DFT results

PBE+D3(BJ) gives Ag2Ga2SSe3 in P3m1 a volume of 24.7 Å³ per atom.